First-principles data

the gas-phase dissociative electron attachment e⁻ + BMe2(CH2Ph) → BMe(CH2Ph)⁻ + CH3
functional: ωB97M-V//ωB97X-D3(BJ)
remark: not checked against measurements
thermochemical threshold energy at 0 K: 4.19 eV

MgO (Fm-3m), N on O's site next to a vacancy of Mg, charge -1, spin 1, about C2v symmetry
functional: HSE
net spin on all the Mg atoms: 0.07 electrons
net spin on all the N atoms: 1.64 electrons
net spin on all the O atoms: 0.30 electrons

cleavage of the Ta–O bond by H3PO4 in water for the TaO(OH)2-OTaO(OH)2 cluster model of Ta2O5, 6 extra explicit H2O, [etchant] = 1 M, incoming ligand coordinates to the metal first
functional: PBE0-D3(BJ)/SMD//B3LYP-D4
remark: this method missed its lab check; in ωB97M-V/SMD it lies below a neighboring minimum, so is no barrier from that side; includes the metal's uptake of water; the metal may hold too few waters; forms with a further bridge, which can be much lower, were left out
Gibbs energy of the second transition state relative to the separated reactants (H transfer, 25 °C): -91.6 kJ/mol
Gibbs energy of the third transition state relative to the separated reactants (H transfer, 25 °C): -65.5 kJ/mol

amorphous In-Ga-Zn oxide (In:Ga:Zn = 2:1:2), O atom (bonded to 1 In and 2 Ga; to 2 In and 2 Ga without the defect; 3.69 Å from the defect) at interstitial H (charge -1; as H on metal; nearest metals In at 1.8 Å, In at 2.2 Å, Ga at 2.7 Å, Zn at 2.8 Å and Ga at 2.9 Å)
functional: LAK on r2SCAN geometries
remark: such values missed their lab check; a learned potential made the glass; usually not the lowest form at this charge
quadrupole coupling C_Q of ¹⁷O: 5.06 MHz

SnSSe (S-Sn-Se from the bottom) on HfSe2 bilayer in AbC BcA stacking, stacking sequence read from the bottom up, capital letters denote anions, lattice-matched by strain
functional: HSE06 on r2SCAN+rVV10 geometries
remark: not checked against measurements
calculated band gap: 0.91 eV

the second transition state in the aqueous oxidation of the Si-Si bond of SiF2-Si on an edge of a ten-atom cage cut from silicon and capped with H, as on a (100) face (a cluster model of silicon) by H2O2 with NH3, 3 further explicit waters, etchant at 1 mol/L, its parts already together, multistep oxidation; at this point: Si-O forms, Si-Si breaks and O-O breaks
functional: B3LYP-D4/C-PCM
Si-Si distance (bond to the leaving group): 2.483 Å
magnitude of the imaginary frequency: 257 cm-1

TS for N penetration into the Si/Ti-terminated TiSi(210) surface, axes b < c < a, the most weakly bound atom of an adsorbed layer of 10.3 N atoms/nm² (10 per cell), with the others left on the surface, between its most stable site up to 2.15 Å deep and that 2.15 to 4.3 Å deep
functional: rev-vdW-DF2
remark: the layer reconstructs the surface, and other reconstructions may be lower
height of N above the clean surface's top atoms: -3.69 Å
distance from N to the nearest Si: 1.72 Å
distance from N to the nearest Ti: 1.92 Å
distance from N to the nearest other N of the layer: 4.68 Å
Bader charge of N: -1.81 e

the reaction CHOH* → HCO* + H* on Si/Ti-terminated C54-TiSi2(131) (axes a < b < c)
functional: RPBE//rev-vdW-DF2
activation barrier from the adsorbed reactant: 0.56 eV

Mg diffusion along the coincidence interface of Cu(111) with two sheets of graphene, matched at 12:13 surface cells, rotated by 16.1°, graphene strained by -1.5% and -1.5%
functional: r2SCAN+rVV10
remark: the same calculation in r2SCAN missed its lab check; an idealized interface
migration barrier of the pair of substitutional Mg and a vacancy on Cu sites (along [-101]): 0.68 eV
migration barrier of the pair of substitutional Mg and a vacancy on Cu sites (along [1-21]): 0.68 eV
migration barrier of the Mg interstitial or interstitialcy (along [-101]): 0.24 eV
migration barrier of the Mg interstitial or interstitialcy (along [1-21]): 0.24 eV

a-SiO2 (4.1 OH/nm²), reaction O-SiMe2Cl* + H2O → O-SiMe2(OH)* + HCl (co-reactant's ligand exchange; following O-H* + SiMe2Cl2 → O-SiMe2Cl* + HCl; the grafted Si is bonded to one O of the surface), lateral cell size 1.45 nm²
functional: transition-state theory on rev-vdW-DF2//r2SCAN+rVV10
remark: r2SCAN+rVV10 missed its lab check on barriers; one patch of a glass that a learned potential made
log10 of the rate of crossing the barrier in s⁻¹ (from the gas at 1 Torr, per free site, 100 °C): -6.5
log10 of the rate of crossing the barrier in s⁻¹ (from the gas at 1 Torr, per free site, 200 °C): -5.0
log10 of the rate of crossing the barrier in s⁻¹ (from the gas at 1 Torr, per free site, 300 °C): -4.0
log10 of the rate of crossing the barrier in s⁻¹ (from the gas at 1 Torr, per free site, 400 °C): -3.3
log10 of the rate constant of crossing the barrier in s⁻¹ (from the adsorbed state, 100 °C): -3.0
log10 of the rate constant of crossing the barrier in s⁻¹ (from the adsorbed state, 200 °C): -0.3

hydroxylated α-Al2O3(0001), with 15.3 bridging OH per nm², band of the C-C stretch of CH bonded to two C (mixed with the bend of CH bonded to two C; the 2nd highest in wavenumber of 3 such; one mode per cell) at the reacting site after the step O-H* + SiPh(OMe)3 → O-SiPh(OMe)2* + MeOH, 1.4 nm² cell
functional: GGA-PBEsol
remark: not checked against measurements; the product may have lower forms; rough, from few k-points
infrared intensity (per cell, summed over both in-plane directions): 0.7 km/mol

reaction Al(CH3CH(CH2)CH3)(Me-amd)* → Al(CH3CH(CH2)CH3)* + Me-amd* on Al-terminated Ni2Al3(10-11), Me-amd: N,N'-dimethylacetamidinate
functional: r2SCAN+rVV10//rev-vdW-DF2
remark: this method puts whole depositions too far uphill
reaction energy (each species adsorbed separately): -0.03 eV

baddeleyite-type HfO2, Lu at the Hf position adjacent to Zr at the Hf position, charge 0, spin 1/2, about C1 symmetry, nucleus: O with 3 Hf at 2.04 to 2.20 Å, 2.69 Å from the atom with the most spin
functional: PBEsol on HSE06 geometries
isotropic ¹⁷O hyperfine coupling a: -6.75 MHz
axial ¹⁷O hyperfine coupling b (A∥ = a + 2b): -12.4 MHz
quadrupole coupling eQVzz/h of ¹⁷O: -1.50 MHz
net spin on the atom (in its Voronoi cell): 0.080 electrons

CSi (#186), Cu interstitial at the (4,4) quadruple Shockley stacking fault on the (0001) plane, 4H polytype, Zhdanov stacking sequence running towards the silicon face, in the +1 charge state
functional: PBEsol on rescaled r2SCAN geometries (VASP)
remark: not checked against measurements; uncertain by about 0.01 eV from the potential step across the fault
segregation energy (on the lowest site near the fault's middle, negative if bound, from the side of the polar fault on which the guest's energy is lower): 0.046 eV

aqueous cleavage of the Si-O bond of Si(OSiH3)2(O⁻)-OSiH3 (a cluster model of SiO2 in an alkali) by HF2⁻, 1 M etchant, 3 more waters treated explicitly, associative channel
functional: r2SCAN-D4/SMD//B3LYP-D4
remark: this method missed its lab check; continuum solvation is poor at so high a charge
Gibbs energy of the reactant complex relative to the separated reactants (25 °C): -6.4 kJ/mol
Gibbs energy of the first transition state relative to the separated reactants (Si-F forms, 25 °C): 9.1 kJ/mol
Gibbs energy of the intermediate relative to the separated reactants (adduct, 25 °C): -9.9 kJ/mol
Gibbs energy of the second transition state relative to the separated reactants (Si-O breaks, 25 °C): 36.0 kJ/mol
Gibbs energy of the product complex relative to the separated reactants (25 °C): 0.7 kJ/mol

non-crystalline In–Ga–Zn oxide with [In]:[Ga]:[Zn] = 1:2:1, Ga atom (bonded to 4 O; 3.70 Å from the defect) at interstitial H (charge -1; as H on metal; nearest metals Zn at 1.6 Å, Zn at 1.8 Å, Zn at 2.9 Å, In at 3.3 Å and Ga at 3.5 Å)
functional: HSE06 on r2SCAN geometries
remark: such values missed their lab check; a learned potential made the glass; usually not the lowest form at this charge; includes a lasting rearrangement of the glass
quadrupole coupling C_Q of ⁷¹Ga: -9.9 MHz